Crystal & Space group & Functional & Remark & Formation energy per atom [eV/atom] & lab value \\
\hline
MgCa$_{2}$NP & P4/mmm & SCAN & - & -1.11 & - \\
Bi$_{2}$IrLiO$_{6}$ & R3 & r²SCAN & - & -1.26 & - \\
Mg2Pd3Ga & P-3m1 & DFT-LDA & - & -0.74 & - \\
In$_{2}$AlBNP$_{3}$ & Cm & MACE-MPA-0 (machine-learned potential) & - & -0.16 & - \\
Nb2S3O & Pm & DFT-LDA & doubtful: it includes the strain energy of another functional's geometry & -1.72 & - \\
AlPt & P4/nmm & r²SCAN & - & -1.01 & AlPt (P213): formation enthalpy -47.95 kcal/mol (298 K) \\
Cr2SiMoC4 & P3m1 & DFT-LDA & doubtful: it includes the strain energy of another functional's geometry & 0.45 & - \\
LiAlSe2 & I-42d & HSE & - & -1.24 & - \\
TiLi$_{2}$K$_{2}$Te$_{4}$ & C222 & SCAN+rVV10 & - & -1.07 & - \\
Nb$_{2}$W$_{2}$CN$_{3}$ & Amm2 & r²SCAN & - & -0.80 & - \\
CuHf$_{4}$N$_{2}$S & P-6m2 & r²SCAN+SOC & - & -1.30 & - \\
GaPtNiCa$_{2}$ & Imm2 & HSE & - & -0.69 & - \\
Na2LiSb & F-43m & r²SCAN & - & -0.61 & - \\
PdRhIn2 & Fm-3m & r²SCAN & - & -0.51 & - \\
Zr$_{2}$ScMgC & P4/mmm & PET-OMAD-S (machine-learned potential) & - & -0.38 & - \\
Na$_{3}$HF$_{2}$ & P-3m1 & GGA-PBEsol & - & -1.88 & - \\